amorphous In-Ga-Zn oxide (In:Ga:Zn = 2:1:2), O atom (bonded to 2 In and 1 Zn; to 3 In and 1 Zn without the defect; 3.57 Å from the defect) at interstitial H (charge -1; as a hydroxyl; nearest metals In at 2.6 Å, Zn at 2.7 Å, In at 2.7 Å, In at 2.7 Å and In at 2.8 Å) by HSE06 on r2SCAN geometries (remark: such values missed their lab check; a learned potential made the glass; it may ionize in a larger cell; metals trap two of the electrons, and in HSE06 such forms are almost never as stable as charge +1; includes a lasting rearrangement of the glass; the sign means little, as η is near 1) => ¹⁷O quadrupolar coupling constant C_Q 2.50 MHz
amorphous Ga2O3, O atom (bonded to 3 Ga; 3.49 Å from the defect) at an O vacancy (charge +2; the missing O was bonded to 3 Ga; nearest metals Ga at 1.7 Å, Ga at 2.0 Å, Ga at 2.0 Å, Ga at 3.0 Å and Ga at 3.5 Å) by LAK on r2SCAN geometries (remark: such values missed their lab check; a learned potential made the glass; includes a lasting rearrangement of the glass) => ¹⁷O quadrupolar coupling constant C_Q 5.48 MHz
gas-phase dissociative electron attachment e⁻ + Zr(OtBu)3 → Zr(OtBu)2⁻ + OtBu by ωB97M-V//ωB97X-D3(BJ) (remark: not checked against measurements) => 0 K thermochemical threshold energy 4.56 eV
the gas-phase reaction AsH2(OtBu) → AsH2 + OtBu by a collision-limit estimate on r2SCAN-D4//PBE0-D3(BJ) (remark: not checked against measurements) => log10 k<sub>∞</sub> (s⁻¹), upper bound, 200 °C -9.3, log10 k<sub>∞</sub> (s⁻¹), upper bound, 300 °C -4.5, log10 k<sub>∞</sub> (s⁻¹), upper bound, 400 °C -1.1
*AlHCl2 → *AlCl2 + *H over Cu(111) by r2SCAN+rVV10//rev-vdW-DF2 (remark: this method puts whole depositions too far uphill) => reaction energy at infinite separation of the adsorbed species -0.14 eV
intermediate in the gas-phase addition of BH<sub>3</sub> to MoO<sub>2</sub>I<sub>2</sub> to form MoH(O)(BH<sub>2</sub>O)I<sub>2</sub>, singlet, with both the old and the new bonds by ωB97X-D3(BJ) => boron–hydrogen distance for the bond that the reaction cleaves 1.41 Å, B–H Mayer BO (bond cleaved in the reaction) 0.38, r_Mo–H (bond formed during the reaction) 1.79 Å, molybdenum-hydrogen bond order from Mayer analysis for the bond that the reaction forms 0.56, r_B–O (bond formed during the reaction) 1.46 Å, boron-oxygen bond order from Mayer analysis for the bond that the reaction forms 0.87
a free-standing (100) film of 6 cation layers cut from polar orthorhombic (Pca21) HfO2, polar axis c, 1×2 cell, bare, doped with 2 N for O and 1 O vacancy per 51 Å² cell, dopants in the outermost cation layer by r2SCAN+rVV10 (remark: not checked against measurements; the doped film is only metastable) => solution energy with NH<sub>3</sub> consumed and H<sub>2</sub>O released 2.992 eV per N, doping-induced shift of the dopant-side vacuum level relative to the far-side vacuum level -0.26 eV
NiSi2, (223) surface, fluorite structure, unreconstructed, terrace ending in a whole Si-Ni-Si layer, vicinal to (111), third lowest-energy edge termination in PBEsol at midway chemical potentials, whose least coordinated atom is Ni with 4 neighbours, with 1 fewer Si atom per period than the crystal and its terraces would have by DFT-PBEsol (remark: not checked against measurements) => vacuum work function 4.5 eV
the reaction CH3C* → CH3* + C* on Si-terminated HfSi(210) (axes b < c < a) by RPBE//rev-vdW-DF2 => energy barrier for the surface reaction from the adsorbed initial state 2.01 eV
the first transition state in the aqueous oxidation of the Si-Si bond of SiH(OSiH3)2-SiH3 (a cluster model of silicon's native oxide) by peracetic acid, 3 further explicit waters, etchant at 1 mol/L, multistep oxidation; at this point: Si-O forms and 2 H transfers by ωB97M-V/SMD//B3LYP-D4 => Wiberg bond order (WBO) of the silicon–silicon bond to the leaving group 0.90, intrinsic atomic orbital (IAO) charge on the Si center 1.21 e, IAO charge q(Si) of the leaving atom 0.27 e, bond order (Wiberg) of the nascent Si–O bond 0.40
Mo(110) with 0.9 Cl per nm² on its terrace, etch step *MoCl3 + *Cl → MoCl4(g) (the Mo is an adatom, and takes Cl from the terrace), 1.12 nm² cell by r2SCAN+rVV10 (remark: not checked against measurements; the initial surface has a lower form; the open-shell product is less sure) => overall reaction energy to the desorbed products 6.13 eV
4H-SiC, O<sub>C</sub>–H<sub>i</sub>, in its lowest form at each charge by hybrid DFT (HSE06) (remark: the pair may not be bound; it may have changed its form; not checked against measurements) => defect level E(+3/+1) − E<sub>v</sub>, (001) biaxial strain of +2% 0.203 eV
β-Si<sub>3</sub>N<sub>4</sub>(0001) (NH<sub>2</sub>: 6.0 nm⁻², NH: 6.0 nm⁻²), band of the antisymmetric N-H stretch of weakly hydrogen-bonded NH2 bonded to Si (one mode per cell) at the reacting site after the step N-H* + SiMe3Cl → N-SiMe2Cl* + CH4, 1.5 nm² cell by rev-vdW-DF2 (remark: such values missed their lab check in r2SCAN+rVV10; the product may have lower forms) => vibrational frequency in the harmonic approximation 3472 cm⁻¹
bare CoSi2(111), ending in a Si-Co-Si trilayer, C atom (bonded to 3 H and C) of intact adsorbed EtSH, coverage 0.91 per nm² by PBEsol ΔSCF on r2SCAN+rVV10 geometries (remark: its lab check passed, but had no case like this; the hole is probably overscreened in this small cell; a charge-transfer final state, so the main line may lie higher) => E<sub>B</sub>(C 1s) (E<sub>F</sub> = 0, calibrated to one experimental line) 285.37 eV
gaseous SiCl(OMe)3⁺, doublet, cation of: chlorotrimethoxysilane by ωB97X-D3(BJ) => maximum O-Si-O angle 116 deg
rupture of the Si–O bond of Si(NH<sub>2</sub>)<sub>2</sub>(OH)-OSiH<sub>3</sub> (a model cluster for silicon oxynitride) by a water molecule with the aid of H<sub>3</sub>PO<sub>4</sub> in aqueous solution, 3 further explicit waters, etchant at 1 mol/L, associative path by r2SCAN-D4/SMD//B3LYP-D4 (remark: this method missed its lab check) => Gibbs energy of the eighth intermediate relative to the separated reactants (adduct, 25 °C) -26.8 kJ/mol, Gibbs energy of the ninth transition state relative to the separated reactants (Si-O breaks, 25 °C) -15.5 kJ/mol, ΔG(separated reactants → product complex) at 25 °C -62.4 kJ mol⁻¹
(101) surface of α-cristobalite SiO<sub>2</sub> with a single-silanol density of 4.9 nm⁻², surface O atom (bonded to H and Si, and to Hf of the adsorbate; donating an H bond to O; level with the adsorbate-free surface's top heavy atom) beside the adsorbed product of the step O-HfCl3* + H2S → O-HfCl2(SH)* + HCl (earlier: HfCl4 binds at O-H and loses Cl as HCl), coverage 0.61 per nm² by HSE06 ΔSCF on r2SCAN+rVV10 geometries (remark: its lab check passed, but had no case like this; the product may have lower forms) => O 1s binding energy (referenced to the vacuum level of the adsorbate-free surface, calibrated to one measured line) 539.46 eV, O 1s core-level shift with respect to the substrate line 1.51 eV
gaseous AlHF, name: fluorohydridoaluminium by ωB97M-V//ωB97X-D3(BJ) => contribution of aluminum 3p atomic orbitals to the molecular orbital holding the excess electron in the relaxed anion 41 %, contribution of aluminum 3s atomic orbitals to the molecular orbital holding the excess electron in the relaxed anion 35 %, contribution of hydrogen 1s atomic orbitals to the molecular orbital holding the excess electron in the relaxed anion 15 %, contribution of fluorine 2p atomic orbitals to the molecular orbital holding the excess electron in the relaxed anion 4 %, fraction of the excess-electron orbital not spanned by the occupied free-atom shells at the anion equilibrium geometry 5 %, rms radius of the added electron's orbital at the anion equilibrium geometry 2.0 Å
(001)-oriented polar orthorhombic Hf<sub>0.5</sub>Zr<sub>0.5</sub>O<sub>2</sub> (space group Pca2_1) between short-circuited (110)-oriented tungsten electrodes, 8 cation planes thick, ordered alloy, bcc W strained to fit the film, abrupt single-domain model, polarization counted from cubic fluorite, with Ti in place of all the outermost cations at its top interface, at the top electrode by r2SCAN+rVV10 (remark: this method missed its lab check; includes any change in the interface's bonding) => switching-induced shift of the electron injection barrier (P away from minus toward the electrode) -0.17 eV, Φ<sub>n</sub>(P away from electrode) − Φ<sub>n</sub>(P toward electrode), scaled to a thick film -0.16 eV, effective interfacial screening length -0.013 Å
Zr<sub>2</sub>Ni<sub>2</sub>Sn (P4<sub>2</sub>/mnm), r2SCAN structure by hybrid DFT (HSE06) => mean Fermi velocity v<sub>F</sub> 3.24 ×10⁵ m/s
cubic (zinc blende) Al<sub>0.75</sub>Sc<sub>0.25</sub>N with 6.25 cation% substitutional Ca and compensating N vacancies (2.08% of N sites), stress-free, one quasi-random Al33Sc12Ca3N47 cell by r2SCAN+rVV10 => effective coordination of Al atoms 4.0, average bond length l<sub>av</sub> of Al 1.911 Å, effective coordination of Sc atoms 3.9, average bond length l<sub>av</sub> of Sc 2.067 Å, effective coordination of Ca atoms 3.3, average bond length l<sub>av</sub> of Ca 2.252 Å
cubic Y2O3 (Ia-3), Ti on Y's site, on the 8a site with 6 O neighbours at a mean 2.28 Å by G₀W₀@r2SCAN + r2SCAN relaxation energies (remark: less sure for a partly filled d or f shell; the host's gap may be too narrow; not converged with the cell's size; not checked against measurements) => (+/0) donor level above the valence band 4.02 eV
amorphous Ta2O5 with 4.7 OH per nm², reaction [C2H5O]* + HfCl4 → Cl* + [C2H5O]HfCl3 at a full inhibitor layer of ethanol (bound by EtOH + OH* → C2H5O* + H2O; 4.7 per nm²), 1.27 nm² cell, gas at 10 Pa by transition-state theory on HSE06-D3(BJ)//r2SCAN+rVV10 (remark: not checked against measurements; from a constrained structure, not a true saddle; in the adsorbed product the ligand only bridges to the surface; one patch of a glass that a learned potential made; the products lie above the transition state; the slab has a lower form; the top may be a constrained point on the way into the layer; with estimated vibrations) => lg(k<sub>rev</sub>/s⁻¹), T = 250 °C 3.8
reaction TiCpN* → Ti(Cp)* + N* on N/Ti-terminated TiN(100) by r2SCAN+rVV10//rev-vdW-DF2 (remark: the same calculation in rev-vdW-DF2 missed its lab check) => energy barrier for the surface reaction from the adsorbed initial state 3.07 eV
p(2×2)-O/Ir(111) (0.25 ML, fcc hollow), C atom (bonded to 3 H and N; C-N 1.45 Å; one of 4 alike) of intact adsorbed ZrCp(NMe2)3, coverage 0.98 per nm² by r2SCAN ΔSCF on r2SCAN+rVV10 geometries (remark: its lab check passed, but had no case like this; the hole is probably overscreened in this small cell; a charge-transfer final state, so the main line may lie higher) => E<sub>B</sub>(C 1s) (E<sub>F</sub> = 0, calibrated to one experimental line) 285.29 eV
a-InGaZnO<sub>4</sub> at a low density of 5.24 g/cm³, O atom (bonded to 2 Ga and 1 Zn; to 3 Ga and 1 Zn without the defect; 2.76 Å from the defect) at interstitial H (charge -1; as H on metal; nearest metals Ga at 1.6 Å, In at 2.7 Å, Ga at 2.7 Å, Ga at 2.9 Å and Zn at 2.9 Å) by HSE06 on r2SCAN geometries (remark: such values missed their lab check; a learned potential made the glass; usually not the lowest form at this charge; the sign means little, as η is near 1) => ¹⁷O quadrupolar coupling constant C_Q -3.61 MHz
Langmuir–Hinshelwood step Al(CH<sub>3</sub>)<sub>3</sub>* + WCl<sub>6</sub>* → Al(CH<sub>3</sub>)<sub>3</sub>Cl* + WCl<sub>5</sub>* on W(110) by RPBE//rev-vdW-DF2 (remark: this method puts whole depositions too far uphill; a bond is so stretched that an adsorbate may be little more than its pieces) => reaction energy at infinite separation of the adsorbed species -3.30 eV
aqueous cleavage of the Si-O bond of Si(CH3)3-OSi(OH)3 (a cluster model of a silylated oxide or low-k film) by HF with HCl, 3 further explicit waters, etchant at 1 mol/L, its parts already together, direct path with no adduct by LC-ωPBE-D3(BJ)/SMD//B3LYP-D4 (remark: this method missed its lab check) => effective activation Gibbs energy at 25 °C (maximum rise above the lowest preceding minimum, reactants included) 95.3 kJ mol⁻¹, log10(k<sub>Eyring</sub>/s⁻¹) per bond at 25 °C with 1 mol/L pre-associated etchant -3.9
AlHCl<sub>2</sub>* → AlHCl* + Cl* on the Al-terminated Al<sub>3</sub>Ta(110) surface by RPBE//rev-vdW-DF2 (remark: this method puts whole depositions too far uphill) => reaction energy at infinite separation of the adsorbed species 0.47 eV
gas-phase reaction Zr(CF3)(OMe)3 → Zr(CF3)(OMe)2 + OMe by PBE0-D3(BJ) => Zr-O internuclear distance to the outgoing ligand in the undissociated reactant 1.906 Å, total WMBO to the leaving ligand 1.03, compliance-based force constant of the bond that breaks 402 N/m, sum of Bader atomic charges over the leaving ligand in the reactant -0.62 e, electronic dissociation energy to frozen fragments 514 kJ mol⁻¹
Al(CH2CHCH2)(CH3) adsorbed on Al/Ni-terminated NiAl(110) by optB88-vdW//rev-vdW-DF2 (remark: the same calculation in rev-vdW-DF2 missed its lab check) => reaction energy of formation from solid aluminum, gaseous CH<sub>4</sub> and gaseous H<sub>2</sub> 2.40 eV
adlayer of (CH<sub>3</sub>)<sub>3</sub>CN on the Si termination of Mo<sub>3</sub>Si(110), 2.03 nm² cell by r2SCAN+rVV10//rev-vdW-DF2 (remark: not checked against measurements; the surface itself rearranges; a forced packing, past saturation; may be far too high, as forms that rebuild the surface were set aside) => average formation energy per adsorbate at a coverage of 4.9 nm⁻², relative to gas-phase CH<sub>4</sub>, NH<sub>3</sub> and H<sub>2</sub> 3.80 eV